Task: estimate the r²SCAN+rVV10 result for orthorhombic FrHgPuSe3 (#63).
Answer: magnetic moment per atom 0.83 μ_B/atom

Task: estimate the r²SCAN+rVV10 result for C20H24CoN14O4 (P-1).
Answer: magnetic moment per atom 0.05 μ_B/atom

Q: What does r²SCAN+rVV10 give for C12H24B2F8GdNa5O21 (R32)?
A: The magnetic moment per atom is 0.10 μ_B/atom.

Task: estimate the r²SCAN+U result for monoclinic CoP2O7 (#14).
Answer: magnetic moment per atom 0.10 μ_B/atom

Task: estimate the r²SCAN+U result for Mn3Fe2O8 (Pmn21).
Answer: magnetic moment per atom 0.08 μ_B/atom

Task: estimate the r2SCAN result for tetragonal Ni15RhAl4 (#123).
Answer: magnetic moment per atom 0.35 μ_B/atom

Q: What does r2SCAN give for triclinic sodium ferrate(IV) (#2)?
A: The magnetic moment per atom is 0.00 μ_B/atom.

Task: estimate the r2SCAN result for hexagonal Cr2ZnC (#194).
Answer: magnetic moment per atom 0.00 μ_B/atom